DFT results

the formation of surface-bound ethylcyclopentadienyl and SiH₂ from adsorbed cyclo[C(CH₂CH₃)(SiH₂)CHCHCHCH] on the Si termination of CoSi₂(111) was studied in r2SCAN+rVV10//rev-vdW-DF2 (remark: the same calculation in rev-vdW-DF2 missed its lab check), where its activation barrier from the adsorbed reactant equals 0.46 eV.